DFT results

PtAu2InBi in P3m1 / MACE-MPA-0 (machine-learned potential) (remark: without LO-TO splitting) / highest zone-center phonon: 166 cm⁻¹
Ga1 Pd1 Pt1 Zn1 in P4mm, on the lattice of PtPdAgGa / r2SCAN / mean distance to the nearest neighbour: 2.718 Å / mean distance from the Zn site to its 12 nearest neighbours: 2.821 Å
C₁₄H₁₂O₈S₄ in P-1, +1% uniaxial strain along [001] / r2SCAN+D3(BJ) / longest distance from S to its first shell of neighbours: 1.757 Å
Cr1 Os1 Ta2 in P4/mmm / HISS / elastic Debye temperature: 403.6 K
Au1 Ga1 Se4 Zn2 in Amm2 / PBEsol / volume: 23.8 Å³ per atom
Mg3HgS3Se in Amm2 / PBEsol+U / volume: 24.1 Å³ per atom
Zr2PdMn3Al2 in P3m1 / PBEsol+DMFT / largest lasting moment of a d shell in the paramagnet: 2.786 μB / largest instantaneous moment of a d shell: 3.134 μB
Li4 Pt5 in I4/mmm / PET-OMat-S (machine-learned potential) / shear modulus (Hill average): 46.77 GPa / Young's modulus (Hill average): 123.1 GPa / elastic constant C11: 151.7 GPa / elastic constant C12: 72.61 GPa / elastic constant C13: 98.73 GPa / elastic constant C33: 177.3 GPa
Co7 Pd1 in P-6m2 / PBEsol / theoretical band gap: 0.00 eV
Sc2Al3SiGe in P-1, +1.5% biaxial strain in the (001) plane / PBEsol / volume: 17.4 Å³ per atom
ordered CdPbS₀.₅SeTe₀.₅ in Amm2 / PBEsol / hole mass (harmonic mean over directions): 0.562 m_e
ordered CoZnSn₀.₅Si₀.₅ in Amm2 / MACE-MPA-0 (machine-learned potential) (remark: without LO-TO splitting) / highest zone-center phonon: 299 cm⁻¹
Ag6 Al1 Ti1 in Pmm2 / PBEsol / density: 9.221 g/cm³ / mean distance to the nearest neighbour: 2.788 Å / lattice constant a: 4.695 Å / lattice constant b: 5.586 Å / lattice constant c: 4.958 Å / mean distance from the Ag site to its 12 nearest neighbours: 2.845 Å
AgLi2IrH6 in P-3m1 / PBEsol / theoretical smallest direct gap: 2.341 eV
PbGe3Te4 in Pm / r2SCAN / volume: 30.2 Å³ per atom
Cu1 O6 Pb2 W1 in Fm-3m, on the lattice of Pb2MnWO6 / r2SCAN / magnetic moment: 0.10 μB per atom
Ni9ZnSb2 in P4/mmm / SevenNet-0 (machine-learned potential) / bulk modulus: 185 GPa
ordered In₀.₅Ga₀.₅P₀.₇₅Sb₀.₂₅ in Cm, -1.5% biaxial strain in the (010) plane / PBEsol / energy relative to the unstrained cell: 4.488 meV/atom / mean in-plane stress, positive in tension: -1.911 GPa
Al4 Ba1 O8 Pb1 in Pm / r2SCAN / formation energy: -3.08 eV per atom
ordered ZrSe₀.₅S₀.₅ in P2₁/m / r2SCAN / density of states within about 0.4 eV of the Fermi level: 0.547 states/eV per atom
Ag1 Ba1 In6 in P4/mmm / r2SCAN / density: 6.976 g/cm³ / mean distance to the nearest neighbour: 2.992 Å / lattice constant a: 4.997 Å / lattice constant c: 8.906 Å / mean distance from the In site to its 5 nearest neighbours: 2.932 Å
ordered Cd₀.₄Mg₀.₆Se in I-4m2 / r2SCAN0 / theoretical band gap: 3.44 eV
Ag1 Ga2 Li1 Se8 Sn2 in Imm2 / PBEsol / volume: 23.6 Å³ per atom
Al1 Ga1 Ni1 Pt2 Ti1 in Pmm2, Pmm2 order with 100% unlike pairs / HSE06 (remark: doubtful: it includes the strain energy of another functional's geometry) / formation energy: -0.77 eV per atom
Na2AlH5 in P4/mmm, +3.6% biaxial strain in the (110) plane, other dimensions held / PBEsol / hole mass (harmonic mean over directions): 0.966 m_e / median energy of the optical transitions: 6.465 eV / energy relative to the unstrained cell: 5.688 meV/atom / mean in-plane stress, positive in tension: 2.119 GPa
PdCu4Sn in F-43m / SCAN (remark: doubtful: it includes the strain energy of another functional's geometry) / formation energy: -0.05 eV per atom
Cd2 S3 Se3 Zn4 in P3m1 / Stillinger-Weber (force field) / shear modulus (Hill average): 34.69 GPa / Young's modulus (Hill average): 89.69 GPa / elastic constant C11: 115.5 GPa / elastic constant C12: 50.74 GPa / elastic constant C13: 46.35 GPa / elastic constant C33: 131.9 GPa
ordered Mg₁.₅Zn₀.₅Hf₂Co₃ in Pm / PET-OMat-S (machine-learned potential) / shear modulus (Hill average): 40.88 GPa / Young's modulus (Hill average): 109.0 GPa / Poisson's ratio (Hill average): 0.333 / longitudinal speed of sound in a polycrystal: 4.270 km/s / transverse speed of sound in a polycrystal: 2.136 km/s / elastic Debye temperature: 283.3 K
Ag1 Ir3 Ni1 in Cm / MACE-MPA-0 (machine-learned potential) / volume: 14.4 Å³ per atom
Cr1 K1 O6 Os1 in P312 / SCAN / formation energy: -1.59 eV per atom
rocksaline MgMoN₂, +1.5% biaxial strain in the (0001) plane / optB88-vdW / hole mass (harmonic mean over directions): 0.416 m_e
Al4 Cu1 Ge2 Sc1 in R-3m / HSE06 / density of states within about 0.2 eV of the Fermi level: 0.152 states/eV per atom